DFT results

formula & system & functional & remark & binding energy offset of the magnesium 2p3/2 photoemission peak from the substrate's own peak [eV] \\
\hline
clean (100) surface of MgO & surface Mg atom (bonded to 5 O, and to N of the adsorbate; 0.2 Å above the adsorbate-free surface's top heavy atom; one of 3 alike) beside intact adsorbed Sn(NMe2)4, adsorbate coverage of 0.71 per nm² & HSE06 ΔSCF on r2SCAN+rVV10 geometries & its lab check passed, but had no case like this & 0.42 \\